First-principles data

gas-phase dissociation Si(CH2tBu)Cl3⁻ → SiCl3⁻ + CH2tBu
functional: ωB97M-V//ωB97X-D3(BJ)
remark: not checked against measurements
dissociation energy at 0 K: 1.19 eV

breakup of the free negative ion TiOBr2⁻ into TiBr2 and O⁻ fragments
functional: ωB97M-V//ωB97X-D3(BJ)
remark: not checked against measurements; unsure, as CCSD(T) disagrees
dissociation energy at 0 K: 7.54 eV

breakup of free S(O)H2⁻ (a cluster of weakly interacting fragments) into the S(O)H⁻ anion and neutral H
functional: ωB97M-V//ωB97X-D3(BJ)
remark: not checked against measurements
dissociation energy at 0 K: 1.96 eV

gas-phase dissociation EtCpH⁺ → C6H7⁺ (SMILES [CH2]C1=CC=CC1) + CH3, parent molecule: 1-ethylcyclopentadiene
functional: ωB97M-V//ωB97X-D3(BJ)
remark: not checked against measurements
dissociation energy at 0 K: 2.09 eV

CCl⁺ + Cl dissociation pathway of isolated CCl2⁺
functional: ωB97M-V//ωB97X-D3(BJ)
remark: not checked against measurements
dissociation energy at 0 K: 2.98 eV

the gas-phase dissociation Hf(NCO)2⁺ → Hf(NCO)⁺ + NCO
functional: ωB97M-V//ωB97X-D3(BJ)
remark: not checked against measurements; spin-contaminated
dissociation energy at 0 K: 4.83 eV

gas-phase dissociation Al(C5Me5)⁺ → Al⁺ + C5Me5
functional: ωB97M-V//ωB97X-D3(BJ)
remark: not checked against measurements
dissociation energy at 0 K: 2.42 eV

gas-phase fragmentation of the loose ion–neutral complex SiF2(NH3)⁻ to F⁻ + SiF(NH3)
functional: ωB97M-V//ωB97X-D3(BJ)
remark: not checked against measurements; the ion is at best metastable; a dipole-bound anion wouldn't show in this basis
dissociation energy at 0 K: 3.05 eV

the gas-phase dissociation CoF2(NH2)⁻ → CoF2⁻ + NH2
functional: ωB97M-V//ωB97X-D3(BJ)
remark: not checked against measurements; a structure keeps a stray imaginary mode
dissociation energy at 0 K: 2.51 eV

reaction COI2⁺(g) → CI2(g) + O⁺(g)
functional: ωB97M-V//ωB97X-D3(BJ)
remark: not checked against measurements; unsure, as CCSD(T) disagrees
dissociation energy at 0 K: 11.61 eV

the gas-phase dissociation IrI3⁺ → IrI2⁺ + I
functional: ωB97M-V//ωB97X-D3(BJ)
remark: not checked against measurements; includes a large, rough spin-orbit shift; a ground state's spin is unsure
dissociation energy at 0 K: 1.96 eV

F atom loss from gas-phase SbF2Cl⁻ to give SbFCl⁻
functional: ωB97M-V//ωB97X-D3(BJ)
remark: not checked against measurements; a ground state's spin is unsure
dissociation energy at 0 K: 4.55 eV

reaction TeI2⁺(g) → TeI(g) + I⁺(g)
functional: ωB97M-V//ωB97X-D3(BJ)
remark: not checked against measurements
dissociation energy at 0 K: 3.46 eV

gas-phase dissociation ZnCl(OEt)⁻ → ZnCl + OEt⁻
functional: ωB97M-V//ωB97X-D3(BJ)
remark: not checked against measurements
dissociation energy at 0 K: 2.68 eV

gas-phase dissociation Zr(NEt2)4⁻ → Zr(NEt2)3 + NEt2⁻
functional: ωB97M-V//ωB97X-D3(BJ)
remark: not checked against measurements; more diffuse functions might bind the anion more; the ion is at best metastable
dissociation energy at 0 K: 2.90 eV

LuBr⁺ + Br dissociation pathway of isolated LuBr2⁺
functional: ωB97M-V//ωB97X-D3(BJ)
remark: not checked against measurements
dissociation energy at 0 K: 3.94 eV